DFT results

DD-PBE0 on HSE06 geometries gives a pair made of substitutional N on the O site and substitutional N on the O site (N_O–N_O) in cubic Y2O3 (charge +1, spin 1/2, about C2 symmetry, nucleus: Y with 4 O at 2.25 Å and 2 N at 2.27 Å, 2.27 Å from the atom with the most spin) (remark: the isotropic part lacks core polarization) a ⁸⁹Y isotropic hyperfine coupling constant of 5.63 MHz and an anisotropic ⁸⁹Y hyperfine parameter b (A∥ = a + 2b) of -0.23 MHz.